First-principles data

| crystal | symmetry | functional | ΔEf [eV atom⁻¹] |
|---|---|---|---|
| KHgTe | C2/m | GGA-PBEsol | -0.60 |